Computed values

r2SCAN+rVV10 gives ordered Ta0.25Nb0.75Co (space group No. 6) (remark: doubtful: it includes the strain energy of another functional's geometry) an energy of mixing from TaCo and NbCo in the Cmcm structure of 0.427 meV/atom.